DFT results

- Ca<sub>2</sub>Pd<sub>2</sub>Zn (#71): rMS-RPBEl density of states within about 0.2 eV of the Fermi level 0.398 states/eV per atom
- Y<sub>3</sub>Au<sub>2</sub>Pd<sub>3</sub> (#189): PET-OMat-S (machine-learned potential) shear modulus (Hill average) 25.51 GPa, Young's modulus (Hill average) 70.14 GPa, elastic constant C11 127.3 GPa, elastic constant C12 92.02 GPa, elastic constant C13 73.50 GPa, elastic constant C33 114.5 GPa
- Be<sub>4</sub>Mg<sub>2</sub>SeTe<sub>5</sub> (#8): PET-OMAD-S (machine-learned potential) bulk modulus 50 GPa
- W2PtAl3 (R-3m): EAM (force field) (remark: doubtful: it relaxed to a cell whose proportions differ from the given one's by over 8%) elastic constant C44 65.12 GPa, Poisson's ratio (Hill average) 0.356, longitudinal speed of sound in a polycrystal 5.056 km/s, transverse speed of sound in a polycrystal 2.389 km/s, elastic Debye temperature 317.8 K
- TaIrCu<sub>4</sub> (#216): DFT (r2SCAN) formation energy -0.2 eV/atom
- Na<sub>2</sub>Ba<sub>2</sub>UO<sub>2</sub>S<sub>4</sub> (#2), +1.5% biaxial strain parallel to (001): DD-r2SCANH computed smallest direct gap 3.227 eV
- C<sub>5</sub>N<sub>4</sub> (#161), +3% biaxial strain parallel to (11-20): HSE06+D3 onset of strong absorption (10 per μm) 7.982 eV, reflectance at 589 nm 5.084 %, refractive index at 589 nm 1.582, extinction coefficient at 589 nm 0.000, refractive index at 193 nm 1.847, extinction coefficient at 193 nm 0.000
- MnCo<sub>2</sub>Ni (#119): DFT (PBEsol) formation energy 0.0 eV/atom
- PtNi<sub>3</sub>Si<sub>4</sub> (#36), +1.5% shear, axes [100] and [010]: PET-OMAD-S (machine-learned potential) energy relative to the unstrained cell 0.890 meV/atom, shear stress 1.523 GPa
- Ca2Cu2BiSb (P-4m2): SevenNet-0 (machine-learned potential) formation energy -0.6 eV/atom
- SrSc2S4 (I422), on the lattice of SrAl2S4: DFT (PBEsol) electron effective mass 0.85 m_e
- TiAu<sub>2</sub>Zn (#123): SevenNet-l3i5 (machine-learned potential) lowest optical phonon at the zone centre (negative if imaginary) 50.76 cm⁻¹
- Mo3Cr2 (P4/mmm), +2.4% uniaxial strain along [001], other dimensions held: DFT (r2SCAN) density of states within about 0.2 eV of the Fermi level 0.591 states/eV per atom, energy relative to the unstrained cell 11.36 meV/atom, uniaxial stress, positive in tension 10.69 GPa
- IrCu<sub>11</sub> (#189), +1.5% biaxial strain parallel to (11-20): DFT (r2SCAN) volume 12 Å³/atom
- MoMnAs (P4/nmm): DFT (PBEsol) volume 15 Å³/atom
- BaSr<sub>3</sub>Cd<sub>4</sub>Bi<sub>4</sub>S<sub>2</sub> (#38): DFT (PBEsol) density of states within about 0.4 eV of the Fermi level 0.349 states/eV per atom